Calculated properties

formula, space group, case, method, result, expt.
rhombohedral Al8P4Sb3As, R3m, -, PBE, calculated band gap 0.59 eV, -
orthorhombic SnHf3O8(001) slab, Immm, 10.2 Å thick film, PBEsol, mean distance to the nearest neighbour 2.006 Å; distance between the film's outermost nuclei 9.455 Å; shortest distance between two atoms 1.944 Å, -
NiAl3, R-3m, -, MACE-MPA-0 (machine-learned potential), energy of formation -0.22 eV/atom, "NiAl3 (ε, Pnma): formation enthalpy -150.7 kJ/mol"
monoclinic GaAlO3, C2/m, "neutral O monovacancy (VO) (next to 3 Al and 1 Ga), 30-atom simulation cell, with respect to the elemental phases", LDA, defect formation energy 5.96 eV, -